Simulation summary

At the HISS level, trigonal NaFeO6I (11-20) in P312, #149 (7.5 Å film) shows a computed bandgap of 0.45 eV. At the r2SCAN level, a (100)-oriented film of ZrTiAs (about 8 Å thick) shows a computed bandgap of 0.00 eV. At the r2SCAN level, orthorhombic Ti4Ga3 in Cmmm, #65 shows a computed bandgap of 0.00 eV. At the r2SCAN+rVV10 level, trigonal RbMgCrF6 (11-20) in P312, #149 (5.2 Å film) shows a computed bandgap of 2.34 eV. At the DD-r2SCANH level, Sr4Bi2S in I4/mmm shows a computed bandgap of 1.25 eV. According to r2SCAN, orthorhombic Sr3Sn5 in Cmcm, #63 has a computed bandgap of 0.00 eV. At the HSEsol level, a (10-10) film of CdO (about 13 Å thick, with S for the outermost O) shows a computed bandgap of 0.16 eV. According to HSE06, tetragonal CrGeO4 (100) in I41md, #109 (9.3 Å film) (remark: doubtful) has a computed bandgap of 0.94 eV. According to HSE06, monoclinic CaPb2O2Cl2 in C2/m, #12 has a computed bandgap of 3.45 eV. At the N12 level, the (101) surface of Fe4CoSi in P4/mmm (10.6 Å film) shows a computed bandgap of 0.00 eV. According to HSE06, hexagonal Ta2Fe3Ga in P63/mmc, #194 has a computed bandgap of 0.00 eV. At the r2SCAN level, a (100)-oriented film of Mg2Zn2Al (about 13 Å thick (on the ordered crystal's own axes), with Pb for the outermost Mg) shows a computed bandgap of 0.00 eV. At the HSE06 level, monoclinic In8TeSeS2 in Cm, #8 shows a computed bandgap of 0.00 eV. At the HSE06@PBE level, monoclinic ordered MoSe0.75Te1.25 in Cm, #8 shows a computed bandgap of 1.02 eV. At the PBEsol level, tetragonal SrRuNiSi2 in I-4m2, #119 shows a computed bandgap of 0.00 eV. According to HSE06, tetragonal Sc5Pt4Ga (110) in P4/mmm, #123 (4.6 Å film) has a computed bandgap of 0.00 eV.